At the GGA-PBEsol level, a neutral S-on-W antisite in a sheet of Mo1 S4 W1 (24 atoms/cell) shows an electron affinity χ of 5.24 eV.
At the r²SCAN level, a neutral Pt vacancy defect (next to 2 Al and 10 Pt) in Al1 Pt7 in Fm-3m (32-atom cell, Al-rich growth conditions) shows an E_form of 0.52 eV.
At the r2SCAN+D3(BJ) level, a Zr substitutional on Hf in 1T-hafnium ditelluride in P-3m1 (1 out of 9) shows a substitution energy E_sub of -0.23 eV.
At the HSE level, a gallium-III(001) slab (11.2 Å thick film) shows a calculated bandgap of 0.00 eV. In experiments on bulk Ga (phase not stated), the band gap is 0 eV (a metal, no gap).
At the GGA-PBEsol level, a (001) film of NbNi2 (about 11 Å thick (on the ordered crystal's own axes)) shows a near-Fermi-level density of states (DOS, window half-width ≈ 0.2 eV) of 0.677 states/eV per atom.
According to r²SCAN, a neutral Cr vacancy (site 1 of 4) in HfTa2Cr8Al in P3m1 (36-atom cell) has a near-Fermi-level density of states (DOS, window half-width ≈ 0.4 eV) of 0.784 states/eV per atom.
According to PBEsol+SOC, a Lu substitutional on W in WO3 (tungsten trioxide) in P4/nmm (1 out of 8) (remark: doubtful: the moment doesn't fit the electron count, so bands are partly filled on this k-mesh) has a net magnetic moment of the simulation cell (spin only) of 2.071 Bohr magnetons, a max. atomic spin moment m_s of 0.916 Bohr magnetons and a maximum absolute local orbital moment of 0.013 Bohr magnetons.
At the HSE level, Ge1 Si1 in P-4m2 shows a calculated widest gap in the density of states around E_F of 0.986 eV and a calculated gap between the highest occupied and lowest unoccupied levels of 0.986 eV. Experiment gives Si0.5Ge0.5 (alloy, amorphous) an optical gap of 1.45 eV (film, hydrogenated a-Si,Ge:H, about 50 at.% Ge, glow discharge, Tauc plot).